TASK predicts that O_i near the SiO2/4H-SiC interface on the polar c-plane faces (2.0 Å into the amorphous SiO2 from interface 2, the C face, (000-1), of 4H-SiC against SiO2, bonded to 1 O + 1 Si at charge 0, bonded to 2 Si at charge -2) (remark: one site in one model; its rebonding leaves an atom further out short of a bond; not converged with the cell's size; its depth differs with its charge; the same calculation in HSE06 missed its lab check) has a thermodynamic charge-state transition energy (-1/-2) measured from the valence band top of 4H-SiC of 1.80 eV.